Computed values

| Formula | Symmetry | Case | Theory | Remark | Surface energy σ [J/m2] |
|---|---|---|---|---|---|
| VGa3 | I4/mmm | (1 0 0) surface, thickness t = 9.2 Å | LDA | doubtful: it includes the strain energy of another functional's geometry | 1.78 |
| Rh3Cu7 | C2/m | (1 1 0) surface, thickness t = 14.1 Å | HISS | doubtful: it includes the strain energy of another functional's geometry | 1.77 |
| Sc2SbS | R3m | (11-20) surface, thickness t = 5.6 Å | LDA | doubtful: it includes the strain energy of another functional's geometry | 1.22 |
| Sr5Mg4Zn | P4/mmm | (1 0 1) surface, thickness t = 8.0 Å | MACE-MPA-0 (machine-learned potential) | - | 0.43 |